First-principles data

- SrCa2I6 (C2/m): r²SCAN+rVV10 hull distance 9 meV atom⁻¹, cohesion energy 3.55 eV per atom, ρ$_{calc}$ 4.07 g cm⁻³, energy of formation including the spin-orbit interaction -1.852 eV per atom
- monoclinic Ag$_5$Ba$_2$S$_6$Tm (C2/m, No. 12): DFT-r2SCAN (remark: 4f levels left out) hull distance 0.0 meV atom⁻¹, ρ$_{calc}$ 6.04 g cm⁻³
- Sc$_2$SbTe (P6$_3$/mmc): r²SCAN+rVV10 bulk modulus K 72 GPa
- CaLaPdPt (Amm2): DFT-r2SCAN Fermi-level density of states g(E$_F$) in the presence of SOC 0.55 per eV per atom
- Y$_3$GeN$_2$ (P6$_3$/mmc): DFT-r2SCAN N 2p electron count per atom (filled states) 4.1, barycentre of the filled part of the N 2p band referenced to the Fermi energy -3.53 eV
- Ca$_2$Ni$_3$CuSi$_4$ (P$\bar{4}$m2): DFT-r2SCAN electronic density of states at the Fermi level N(E$_F$) 0.46 per eV per atom
- Cu$_3$MgTe$_4$ (P$\bar{4}$3m): DFT-r2SCAN asymmetry parameter η of the Te EFG tensor 0.00
- MgHgNiF$_6$ (P$\bar{3}$1c): r²SCAN+U effective mass of electrons 0.57 m₀
- Hf$_2$CoSb (P2$_1$/m): DFT-r2SCAN unsigned on-site spin magnetic moment (Co, w/ SOC) 0.88 Bohr magnetons
- double perovskite Sr$_2$ZnMoO$_6$ (I4/m): r²SCAN+SOC valence-band spin splitting Δ$_v$ 0.00 meV, valence-band spin-splitting coefficient α 0.00 eV Å, CB spin splitting 0.00 meV, linear spin-splitting coefficient of the conduction band 0.00 eV Å
- Ba$_2$CuTe$_2$F$_2$ (P$\bar{4}$m2): r²SCAN+rVV10 C11 92.2 GPa, C12 36.5 GPa, C13 40.1 GPa, C33 49.4 GPa, C44 32.5 GPa, C66 29.2 GPa
- Sr4LaMn5O13 (P2/m): r²SCAN+U zz component of the La electric-field-gradient tensor in its principal axis system 7.46 ×10²¹ V/m², asymmetry parameter η of the La EFG tensor 0.70, unsigned quadrupole coupling constant (QCC) of La 37.2 MHz, highest nuclear quadrupole resonance frequency of lanthanum 7.55 MHz
- Rb$_2$TaTe$_3$ (P$\bar{1}$): r²SCAN+rVV10 bandgap pressure coefficient α$_P$ -25.3 meV/GPa, calculated hydrostatic deformation potential of the gap (dE_g/dlnV) 0.34 eV, calculated volume deformation potential of the minimum direct band gap 0.97 eV, bulk modulus −V(∂P/∂V) 13.6 GPa
- LaMnSbO (P4/nmm): r²SCAN shifted to the HSE06 gap calculated offset of the absorption onset above the band gap 0.23 eV, lowest photon energy with direct absorption coefficient α$_{dir}$ ≥ 10 μm⁻¹ 2.35 eV, direct-transition absorption coefficient α(589 nm) 4.6 per μm, η$_{max}$ of an ideal 0.5 μm thick solar cell (direct transitions only) 25.8 %
- La$_2$ScNi$_2$ (P4/mbm): DFT-r2SCAN Ni–Ni nearest-neighbor distance 2.62 Å, first-neighbor distance r(La–Ni) 2.94 Å, first-neighbor distance r(Sc–Ni) 2.99 Å
- VW$_7$ (R$\bar{3}$m): DFT-r2SCAN electronic density of states at the Fermi level N(E$_F$) 0.38 per eV per atom